Computed values

V2NbKO8 in Pnma, no. 62 by r²SCAN → electron effective mass m_e* along the b direction 2.1 m_0, electron effective mass along c 2.7 m_0, electron mass parallel to the a-axis 7.2 m_0